First-principles data

compound	space group	method	remark	formation energy [eV per atom]
intermetallic Ti3Zr	Pmm2, #25	PET-OMAD-S (machine-learned potential)	-	0.05
NaKF2	R-3m	HSE06 hybrid DFT	-	-2.78
intermetallic Ta2VCo2Ni	C2/m, #12	r2SCAN meta-GGA	-	-0.19
Hg6S2TeSe3	P1, #1	PET-MAD-S 1.6 (machine-learned potential)	-	-0.23
Mo4C3Si	Pmm2	r2SCAN meta-GGA	-	0.03
intermetallic Sr2ZnBi2	Cmc21, #36	r2SCAN+SOC	-	-0.82
intermetallic Zr2FeIn	P4/mmm, #123	r2SCAN meta-GGA	doubtful: it relaxed to a cell whose proportions differ from the given one's by over 8%	-0.24
Ag2ZnTiTe4	I-4	BEEF-vdW	-	-0.32